Calculated properties

Within r²SCAN+rVV10//rev-vdW-DF2, cleavage of CHNH$_{2}$* into NH$_{2}$* and CH* on PtSi(011) terminated by Si (axis convention b < a < c) (remark: the same calculation in rev-vdW-DF2 missed its lab check) is found to have an energy barrier for the surface reaction from the adsorbed initial state of 1.18 eV. Within rev-vdW-DF2, the reaction Ru(EtCp)(dmpd)* → Ru(CH3C(CH)CHC(CH2)CH3)(EtCp)* + H* on Ru(0001) (dmpd: 2,4-dimethylpentadienyl) (remark: this method missed its lab check; an adsorbed state has a lower form, perhaps behind a barrier) is found to have an energy barrier for the surface reaction from the adsorbed initial state of 0.38 eV.